SOGGA gives an Au-for-Ge substitution in ilmenite-type zinc metagermanate (1 in every 8 substituted) (remark: doubtful) a computed widest DOS gap near the Fermi level E_F of 1.252 eV.
PBEsol gives SnGe₃S₂TeSe [Cm] a ΔE_mix vs. R3m SnGe₃S₂Se₂ and R3m SnGe₃S₂Te₂ of 6.575 meV atom⁻¹.
HISS gives Ti₄N₃(100) [I4/mmm] (10.4 Å thin film) a workfunction of 2.8 eV.
PET-OMat-S (machine-learned potential) gives Y5Bi4Te [I4/m] a lowest optical-branch frequency at the BZ center (negative for an imaginary mode) of 46.41 cm^-1.
AM05 predicts that a neutral S vacancy in Cd₂Zn₃STe₄ [Cm] (40-atom supercell, elemental reference states) (remark: doubtful: it includes the strain energy of another functional's geometry) has a formation energy E_f of 2.0 eV.
HSE06 gives a neutral Te antisite on the W site (site 1 of 2) in W₂TiMoTe₈ [Pmm2] (simulation box of 24 atoms) an electronic density of states near the Fermi level (within about 0.4 eV) of 0.368 states/eV per atom.
r²SCAN+D3(BJ) gives a nanosheet of In₂SeS [Imm2] (1-layer) an ionization energy of 6.4 eV.
TASK gives a thin (112̄0)-oriented layer of CdInPSe (film thickness ~8 Å, plane indexed on the ordered lattice, As replacing the outermost P atoms) an ionization energy of 5.6 eV.
PBEsol predicts that Ti₂AgAl₃(010) [Cmmm] (18.6 Å thin film) has an electronic density of states near the Fermi level (within about 0.2 eV) of 0.648 states/eV per atom.
TASK gives a neutral Sb self-interstitial in Al₃AsSb₂ [P6₃mc] (simulation box of 48 atoms) (remark: doubtful: the moment doesn't fit the electron count, so bands are partly filled on this k-mesh) a computed energy of the lowest unoccupied state relative to the highest occupied state of 0.000 eV.
r2SCAN gives Hf₂RuPdBi₂(010) [I4̄2d] (6.8 Å thin film) a workfunction of 4.0 eV.
PBEsol gives Ca₂Zn₃Al [Cm] a Θ_D (elastic) of 338.3 K.